MoP [P-6m2], Al on Mo's site by PBEsol on r2SCAN geometries (remark: not checked against measurements) → solution energy of Al relative to bulk Al and bulk Mo 2.37 eV
vitreous Al2O3, one Ar atom, lowest-energy interstitial site of one cell, centre 2.51 Å from the nearest pristine host atom, shortest contact with the host Ar···O 2.69 Å by r2SCAN on r2SCAN+rVV10 geometries (remark: not checked against measurements; a learned potential made the glass) → binding energy of the dissolved species in the host (free gas as zero, negative if bound) 0.98 eV
Ta5N6 [P63/mcm], Al on N's site by optB86b-vdW on r2SCAN geometries (remark: not checked against measurements) → heat of solution of aluminum (references: bulk Al, N2) 2.88 eV
vitreous TiO2, one Ne atom, lowest-energy interstitial site of one cell, centre 2.43 Å from the nearest pristine host atom, shortest contact with the host Ne···O 2.56 Å by PBE0-D3(BJ) on r2SCAN+rVV10 geometries (remark: not checked against measurements; a learned potential made the glass) → binding energy of the dissolved species in the host (free gas as zero, negative if bound) 0.31 eV
an extra Ge atom in amorphous SiO2, charge +2, Fermi level at mid-gap, mean over cells' lowest sites by HSE06 on r2SCAN geometries (remark: not checked against measurements; a learned potential made the glass) → solution energy referenced to the isolated Ge atom -0.44 eV
vitreous SiO2, one Xe atom, lowest-energy interstitial site of one cell, centre 3.06 Å from the nearest pristine host atom, shortest contact with the host Xe···O 3.18 Å by PBE0-D3(BJ) on r2SCAN+rVV10 geometries (remark: not checked against measurements; a learned potential made the glass) → binding energy of the dissolved species in the host (free gas as zero, negative if bound) -0.19 eV
cubic scandium trialuminide (Al3Sc) [Pm-3m], helium trapped by the aluminum vacancy, He next to 8 Al and 4 Sc, including the vacancy's formation, He taken from He gas, removed Al referred to the pure element by PBEsol on rescaled r2SCAN geometries (remark: not checked against measurements) → solution energy without ZPE correction 2.83 eV, E_sol incl. r2SCAN ZPE 2.90 eV
hexagonal vanadium mononitride (VN) [P-6m2], Ru_i by PBEsol on r2SCAN geometries (remark: not checked against measurements; it pushes an atom of V off its site) → dissolution energy of Ru, referenced to bulk Ru 12.19 eV
one extra Zn atom in phosphosilicate glass whose P:Si atomic ratio is 1:8, charge +2, Fermi level at the gap centre, ⟨lowest-energy site⟩ averaged over the simulation cells by r²SCAN (remark: not checked against measurements; the glass is a bond-switching model) → E_sol (ref. bulk Zn) 2.16 eV, solution energy referenced to the isolated Zn atom 0.69 eV
cubic nickel monoaluminide (NiAl) [Pm-3m], carbon trapped by the nickel vacancy, C coordinated by 1 Ni and 4 Al, vacancy formation energy included, C from CH4 releasing H2, removed Ni referenced to elemental Ni by RPBE on rescaled r2SCAN geometries (remark: not checked against measurements) → solution energy without ZPE correction 4.98 eV, E_sol incl. r2SCAN ZPE 4.43 eV
cubic ScAl [Pm-3m], fluorine trapped by the scandium vacancy, F adjacent to 2 Al and 3 Sc, including the cost of creating the Sc vacancy, relative to gas-phase F2 and pure scandium by RPBE on rescaled r2SCAN geometries (remark: not checked against measurements) → solution energy without ZPE correction -1.76 eV, E_sol incl. r2SCAN ZPE -1.75 eV
single interstitial Ru atom in a-Ru50Ta50, geometry-optimized from the largest cavities, site average by r²SCAN (remark: not checked against measurements; a learned potential made the glass) → E_sol (ref. bulk Ru) 0.32 eV, transition-state solution energy for the easiest hop, relative to bulk ruthenium 1.42 eV